DFT results

Within vdW-DF2, HNEtMe adsorbed on bare Co(0001) (not dissociated, surface concentration 1.19E14 cm-2) is found to have a d_min(N_ads-Co_surf) of 2.28 Å.